| Crystal | Symmetry | Functional | Result |
|---|---|---|---|
| Sn$_2$RuLa$_5$ | No. 55 | r2SCAN | Im ε$_{inter}$ at ħω = 3 eV 14; Im ε$_{inter}$ at ħω = 5 eV 8.4 |
| Zn$_5$TeSe$_4$ | No. 160 | r²SCAN shifted to the HSE06 gap | n$_o$(589 nm) 2.71; index of refraction along c at a wavelength of 589 nm 2.79 |
| Co$_4$ZrB$_4$ | No. 86 | r2SCAN | volume 9 A^3/atom |
| PuUTl$_2$S$_4$ | No. 10 | HSE06 | theoretical smallest valence-to-conduction band separation at the same k-point 0.76 eV |